Calculated properties

compound; space group; theory; spectral reflectance R(λ) at 450 nm [%]; spectral reflectance R(λ) at 550 nm [%]; spectral reflectance R(λ) at 633 nm [%]; spectral reflectance R(λ) at 650 nm [%]
Sc3Mg3PdGe2; P-62m; r²SCAN; 55; 50; 49; 50
AuMg2Ni2Zn5; P4/mbm, #127; r²SCAN; 61; 61; 67; 69